compound  case  method  substitution energy E_sub [eV]
BC8 C  substitutional tin (SnC), 1 in 32  DFT (PBEsol)  10.15